Calculated properties

Compound, Space group, Functional, Result
FeB2O4, "I-42d, No. 122", r2SCAN+U, min. optical phonon freq. 46 cm-1
SnCa3Te4, "Pm-3m, No. 221", r2SCAN+rVV10, min. optical phonon freq. 5 cm-1; wavenumber of the highest vibrational mode at the Brillouin zone center with TO–LO splitting 194 cm-1